DFT (PBE) run on SiGeO4 (space group P21), (100) surface, 13.0 Å film (remark: doubtful: it includes the strain energy of another functional's geometry) finished: γ_surf = 1.34 J/m²
DFT (PBE) run on ordered Si0.5Sn0.5(110) slab (space group #216), 12.7-Å-thick slab passivated with hydrogen finished: electron affinity = 3.52 eV
DFT (PBE) run on AlAs3Ba3 (space group #64), neutral As-on-Al antisite defect, 28-atom supercell finished: mean outward relaxation of the nearest neighbours around the defect = 0.121 Å, largest displacement magnitude among host-lattice atoms = 0.163 Å
DFT (PBEsol) run on Ge2V(0001) slab (space group #180), 6.6 Å thick layer finished: DOS near EF (about ±0.2 eV) = 0.935 states/eV per atom, degree of spin polarisation around EF = 3.09 %, max. atomic spin moment ms = 1.155 Bohr magnetons